First-principles data

Calculations on the reaction CHC* → CH* + C* on Si-terminated TiSi(210) (axes b < c < a) with optB88-vdW//rev-vdW-DF2 (remark: the same calculation in rev-vdW-DF2 missed its lab check; the surface itself rearranges) yield a barrier height from the adsorbed reactant to the transition state of 0.99 eV.
Calculations on an O atom (bonded to P) of gaseous butylphosphonic acid (BuPO3H2) (molecule in vacuo) with PBEsol ΔSCF on r2SCAN+rVV10 geometries yield an O 1s core ionization energy (vacuum-level reference, calibrated using one measured peak) of 536.82 eV and a ΔEB(O 1s) relative to O bound to 2 H in H₂O(g) of -3.08 eV.
Calculations on O in place of N at the 180° domain wall on (10-10) in wurtzite AlN (the zigzag inversion boundary IDB*, at +4% biaxial strain across the polar axis, charge +1, one defect per 94 Å² of wall) with r2SCAN+rVV10 (remark: not checked against measurements; uncorrected for its images' field, which can attract the wall) yield a binding energy between defect and domain wall, Eb > 0 for attraction of 0.098 eV and an energy difference between the two domains (absolute value) of 0.000 eV.
With binary-encounter-Bethe (BEB) theory on Hartree-Fock orbitals with an ωB97M-V threshold, we obtain for gaseous MnCl3 (name: manganese trichloride) (remark: not checked against measurements; its ionization threshold is unsure; Hartree-Fock's electronic state may differ from DFT's) a peak value of the total electron ionisation cross-section Q_ion of 11.6 Å² and an E(σ_max) for electron-impact ionization of 74 eV.
With r2SCAN+rVV10 on rev-vdW-DF2 geometries, we obtain for an ordered monolayer of the phosphonic acid C12H24F3O3P (R-PO(OH)2 → RPO3H* + H*, R = 12,12,12-trifluorododecyl, H* on a surface anion) on bare Cu2O(111) (3.23 molecules per nm², 1 per cell) (remark: this kind of calculation missed its lab check; such changes were mostly too negative; a non-stoichiometric surface may be more stable; includes a rearrangement of the surface) a work function change upon coating (vacuum level shift, no band bending) of 0.03 eV.
With ωB97M-V//ωB97X-D3(BJ), we obtain for the gas-phase reaction HCl + Si(NH2)(OSiH3)3 → NH3 + SiCl(OSiH3)3 (second reactant: a molecular model of an amino group on oxide; surface modeled: silicon oxynitride) a κ_Eckart (highest TS, 100 °C) of 1, a κ_Eckart (highest TS, 200 °C) of 1, a κ_Eckart (highest TS, 300 °C) of 1 and a κ_Eckart (highest TS, 400 °C) of 1.
With r²SCAN, we obtain for Si on Ge's site in alpha-quartz GeO2 (P3121) (charge 0, atom: O with 1 Si at 1.63 Å and 1 Ge at 1.74 Å, 1.6 Å from the defect) a ground-state Bader charge of O of -1.45 e and a change in O Bader charge relative to the perfect crystal of -0.19 e.
With B2GP-PLYP-D3(BJ)//ωB97X-D3(BJ), we obtain for the gas-phase dissociative ionization e⁻ + c-C4H3F5 → C4H3F4⁺ (SMILES F[C]1CC(F)C1(F)F) + F + 2 e⁻ (parent molecule: 1,1,2,2,3-pentafluorocyclobutane) (remark: this method's mean absolute error is over its lab check's limit) a 0 K thermochemical limit for the reaction of 13.57 eV.
Calculations on Rh5B4 (P63/mmc) (r2SCAN structure) with r2SCAN + SOC + Boltzmann transport with a constant mean free path (remark: the same calculation in r2SCAN missed its lab check; a component's sign depends on the scattering that is assumed) yield an ordinary RH (B ∥ a, B → 0, 295 K) of 3.48 ×10⁻¹⁰ m³/C, an ordinary part of the weak-field Hall coefficient at 295 K for H//c (RH < 0 if electron-like) of 0.849 ×10⁻¹⁰ m³/C and a direction-averaged ordinary low-field Hall coefficient RH at 295 K (negative for electrons) of 2.60 ×10⁻¹⁰ m³/C.
Calculations on the Si adatom on MnP-structured IrSi(010) with mixed Ir–Si termination (without surface reconstruction) with PBEsol (remark: the same calculation in r2SCAN missed its lab check on pure metals' adatoms; the perfect crystal would probably distort at 0 K; this ideal face wouldn't be stable in equilibrium; the crystal distorts easily, so it may depend on the cell; may not be converged with the cell's size) yield a ΔEf + ΔEm for diffusive transport along [100], stoichiometric crystal at 300 °C of 1.54 eV and an activation energy for diffusion perpendicular to [100] (formation + migration), stoichiometric crystal at 300 °C of 1.72 eV.
With r²SCAN, we obtain for substitutional mercury on the silicon site in alpha-quartz SiO₂ (P3₂21, No. 154) (N↑ − N↓ equivalent to 0 μB at q = 0 and 1 μB at q = -1, higher-lying local minimum at q = -1) a configuration-coordinate difference ΔQ between the q = 0 and q = -1 equilibrium geometries of 14.97 amu^½ Å and a maximum ionic displacement between the 0 and -1 charge states of 1.46 Å.
With r2SCAN+rVV10, we obtain for one Pd atom on free-standing graphene with a divacancy (where it lands, in a periodic sheet of 70 atoms) a work function of the face carrying the atom of 4.51 eV.
Calculations on the jump of one host Si atom into a neighboring Si vacancy in cubic RhSi (P2₁3, No. 198) (jump distance 2.9 Å, fractional displacement (0.18, 0.32, 0.5)) with r²SCAN (remark: not checked against measurements) yield an energy barrier Eb of 0.68 eV.
Calculations on Al(C₂H₅)₃* dissociation to Al(C₂H₅)₂* + C₂H₅* on Sc-precovered Al₃Sc(111) (Al/Sc termination, 10.3 Sc adatoms nm⁻²) (A = 1.16 nm²) with RPBE//rev-vdW-DF2 (remark: the saddle has no imaginary mode on a rigid slab; the surface itself rearranges; the program warned about an electronic state) yield a transition-state level on the energy profile, with the gas-phase reactant as zero of -1.36 eV and a change in transition-state energy from the clean surface, with both energies relative to the gas of -1.55 eV.
With B3LYP-D4/C-PCM, we obtain for the first transition state in the aqueous cleavage of the Ge-N bond of Ge(OH)3-NHGe(OH)3 (a cluster model of the oxidised surface of a nitride of Ge) by F⁻ (3 further explicit waters, etchant at 1 mol/L, associative path; at this point: Ge-F forms) a Ge(central)–N(leaving) bond length of 1.850 Å, a magnitude of the imaginary vibrational frequency of 100 cm-1, a length of the forming Ge–F bond of 2.484 Å and a forming bond–leaving group bond angle of 84 °.
With HSE06, we obtain for the Σ5 (001) twist grain boundary in rock-salt MgO (remark: not checked against measurements) a γGB of 1.768 J/m^2.
Calculations on one adsorbed Al atom at an A-type step (square, {100}-like step face) on Al(111) with transition-state theory on PBEsol with r2SCAN+rVV10's prefactor (remark: the same calculation in r2SCAN+rVV10 missed its lab check on barriers; only a scale, as the barrier is under 3 kT) yield a rate constant k(25 °C) per path for terrace hops of 9.7e+11 s⁻¹, a rate constant k(100 °C) per path for terrace hops of 1.2e+12 s⁻¹, a rate constant k(250 °C) per path for terrace hops of 1.5e+12 s⁻¹ and a rate constant k(400 °C) per path for terrace hops of 1.6e+12 s⁻¹.
Calculations on (cyclopentadienyl)tris(dimethylamido)hafnium adsorbed on a full inhibitor layer of pyrrole (bound by pyrrole + OH* → C4H4N* + H2O; 3.3 per nm²), less one molecule per cell, on amorphous HfO₂ surface bearing 6.7 OH groups per nm² (1.19 nm² surface unit cell, gas-phase pressure of 10 Pa) with transition-state theory on optB88-vdW//r2SCAN+rVV10 (remark: not checked against measurements; one patch of a glass that a learned potential made; with estimated vibrations) yield a log10 θeq of the intact molecule at 250 °C, neglecting reactions of -0.4.
With r2SCAN-D4//ωB97X-D3(BJ), we obtain for the gas-phase dissociative electron attachment e⁻ + RhF(OH) → Rh(OH) + F⁻ (remark: not checked against measurements) a 0 K thermochemical limit for the reaction of 1.26 eV.
Calculations on the gas-phase reaction MoOF4 + Si(CH3)(OSiH3)3 → MoO(CH3)F3 + SiF(OSiH3)3 (second reactant: a molecular model of a methyl; surface modeled: a low-k organosilicate) with ωB97M-V//ωB97X-D3(BJ) (ωB97X-V for some structures) (remark: another of the model's groups binds in the highest saddle, which may lie too low) yield a κ_Eckart (highest TS, 100 °C) of 1, a κ_Eckart (highest TS, 200 °C) of 1, a κ_Eckart (highest TS, 300 °C) of 1 and a κ_Eckart (highest TS, 400 °C) of 1.
Calculations on a Si atom (bonded to 4 N at 1.71 to 1.78 Å; 5.9 Å from the defect's centre; 5.0 Å into the amorphous Si3N4 from the interface at the N face (000-1) of Al0.25Ga0.75N) at interstitial H (charge +1; 1.5 Å into the amorphous Si3N4 from the interface at the metal face (0001) of Al0.25Ga0.75N) in a stack of Si₃N₄/Al₀.₂₅Ga₀.₇₅N (polar faces) with HSE06 ΔSCF (remark: atoms' shifts narrowly missed their lab check; one small model of the interface; the frozen core made Si's shifts 12% too large in test molecules) yield a Si 2p core-level shift relative to the same atom in the defect-free structure of 0.24 eV.
Calculations on the reaction MoCp2* + H* → Mo(Cp)* + CpH* on Si-terminated Mo3Si(110) with r2SCAN+rVV10//rev-vdW-DF2 (remark: this method puts whole depositions too far uphill) yield a reaction energy at infinite separation of the adsorbed species of -1.49 eV.
With ωB97M-V//r2SCAN+rVV10, we obtain for the MoF₆ adsorption complex on OH-covered amorphous InGaZnO₄, with 6.9 OH groups/nm² (coverage 0.86 per nm², reacted: MoOF6 (with O from the surface, on In and Zn)) (remark: not checked against measurements; one small patch, and a learned potential made the glass; the surface is metastable, as it has a lower form; other products may be lower) an energy of reactive adsorption from the gas phase, negative for exothermic adsorption of -2.71 eV.
Calculations on the ligand transfer F* + GeCl4 → Cl* + GeFCl3, which hands Cl to a top Zr atom (originally bonded to 5 F and 3 O) on m-ZrO₂(-111) fluorinated to 18.0 F per nm² (cell area 1.33 nm²) with transition-state theory on r2SCAN+rVV10 (remark: this method missed its lab check on barriers; a higher saddle may lie on the way; the products lie above the transition state; the starting site has a lower form; the surface is metastable, as it has a lower form) yield a log10(rate/s⁻¹) per free site, from the gas at 1 Torr and 150 °C of -4.7, a log10(rate/s⁻¹) per free site, from the gas at 1 Torr and 250 °C of -3.7, a log10(rate/s⁻¹) per free site, from the gas at 1 Torr and 350 °C of -3.0, a lg(k/s⁻¹) at 150 °C, reactant already adsorbed of 1.4, a lg(k/s⁻¹) at 250 °C, reactant already adsorbed of 3.3 and a lg(k/s⁻¹) at 350 °C, reactant already adsorbed of 4.6.
Calculations on the *BH₂N(C(CH₃)(NCH(CH₃)₂))(CH(CH₃)₂) → *iPr-amd + *BH₂ step on cobalt (0001) (iPr-amd: N,N'-diisopropylacetamidinate) with r2SCAN+rVV10//rev-vdW-DF2 (remark: the same calculation in rev-vdW-DF2 missed its lab check) yield a barrier height from the adsorbed reactant to the transition state of 1.08 eV and a transition-state level on the energy profile, with the gas-phase reactant as zero of -1.58 eV.
Calculations on the dissociation of adsorbed C₂H₄ into adsorbed CH₂CH and H on Si/Ti-terminated C54 TiSi₂(131) (a < b < c setting) with r2SCAN+rVV10//rev-vdW-DF2 (remark: the same calculation in rev-vdW-DF2 missed its lab check; the barrier may be too low, as DFT didn't follow the whole path) yield a barrier height from the adsorbed reactant to the transition state of 0.95 eV and a transition-state level on the energy profile, with the gas-phase reactant as zero of -0.56 eV.
With ωB97M-V//r2SCAN+rVV10, we obtain for the reaction Co* + 2 Cl* + pyridine(g) → Co vacancy + CoCl2(py)(g) (py = pyridine) at a top Co atom (originally bonded to 5 Cl) on CoCl2(10-14) (1.49 nm² cell) (remark: not checked against measurements) an energy of the overall reaction per atom removed of 1.76 eV.
Calculations on the gas-phase reaction [Sb(OEt)3]2 → 2 Sb(OEt)3 with ωB97M-V//PBE0-D3(BJ) (remark: not checked against measurements) yield a ΔH_298K of dissociation of 66.9 kJ mol⁻¹, a Gibbs free energy of reaction at 298 K and 1 bar of -5 kJ mol⁻¹, a Gibbs free energy of reaction at 500 K and 1 bar of -54 kJ mol⁻¹ and a Gibbs free energy of reaction at 700 K and 1 bar of -102 kJ mol⁻¹.
With DD-PBE0, we obtain for N on O's site in amorphous In-Ga-Zn oxide (In:Ga:Zn = 3:1:1) (at an O site originally bonded to Zn at 1.92 Å, In at 2.06 Å, In at 2.08 Å) (remark: a learned potential made the glass; not checked against measurements, and a related check on crystals missed; one site in one model) a (1+/1-) thermodynamic transition level below the conduction band edge of 0.99 eV and a (1+/1-) thermodynamic transition level above the valence band edge of 1.94 eV.
With r2SCAN+rVV10, we obtain for ZrO₂ in the tetragonal P42/nmc structure with Tm replacing 18.8% of the cations, charge-balanced by vacancies on 4.69% of the O sites (zero stress, one Zr₂₆Tm₆O₆₁ special quasirandom structure (SQS)) (remark: nearer to cubic than to tetragonal) an average volume per cation of 33.82 Å3.
Calculations on monoclinic (P21/c) HfO2 with Al on 12.5% of the cation sites, Ce on 6.25% of the cation sites and compensating vacancies on 3.12% of the O sites (stress-free, one quasi-random Hf26Al4Ce2O62 cell) with r2SCAN+rVV10 yield an average Bader charge per Al atom of 2.59 e, an average Bader charge per Hf atom of 2.72 e, an average Bader charge per Ce atom of 2.39 e and an average Bader charge per O atom of -1.38 e.
With rev-vdW-DF2, we obtain for a (111)-oriented cubic RuSi surface (Pm-3m, No. 221) (outer planes as cut: Si/Ru/Si/Ru at depths of 0.0/0.8/1.7/2.5 Å) (remark: not checked against measurements) a workfunction of 5.10 eV.